Computed values

- hexagonal TiAl (P-6m2): DFT (PBE) volume 17 Å³ per atom